Simulation summary

With PBE, we obtain for the Mg4SeTe3 (11-20) surface in P3m1 (film 9.0 angstroms in thickness) an electron affinity of 3.35 eV.
Calculations on the AlAs5Ga2In2 (010) surface in Cm (film 6.2 angstroms in thickness) with PBEsol yield an electron affinity of 4.75 eV.
Calculations on the GeN4Si2 (010) surface in P21/m (film 4.4 angstroms in thickness) with PBE+D3 yield an electron affinity of 5.14 eV.
With SCAN, we obtain for the InN2Sc (110) surface in P4/mmm (film 11.4 angstroms in thickness) an electron affinity of 3.54 eV.